crystal; functional; remark; electronic reaction energy [eV]; reaction free energy with each gas at 1 bar (200 °C) [eV]; reaction free energy with each gas at 1 bar (300 °C) [eV]; reaction free energy with each gas at 1 bar (400 °C) [eV]
reaction Rh(EtCp)(CO)2(g) → Rh(s) + 19/20 cyclo[C(CHCH3)CHCHCHCH](g) + 2 CO(g) + 7/20 CH4(g); rev-vdW-DF2; this method missed its lab check, putting depositions too far uphill; 2.13; 0.31; -0.03; -0.36
reaction Ir(C2H4)2Cp(g) + 9 NH3(g) → Ir(s) + 9 HCN(g) + 31/2 H2(g); r2SCAN+rVV10//rev-vdW-DF2; this method missed its lab check, putting depositions too far uphill; 20.33; 7.66; 5.75; 3.79